Within optB88-vdW on rev-vdW-DF2 geometries, an ordered monolayer of the phosphonic acid C12H27O3P (R-PO(OH)2 → RPO3* + H2, R = dodecyl) on bare Cu(100) (4.51 molecules per nm², 2 per cell) (remark: not checked against measurements; noisy by about 0.05 eV) is found to have a φ (uncoated substrate) of 4.85 eV.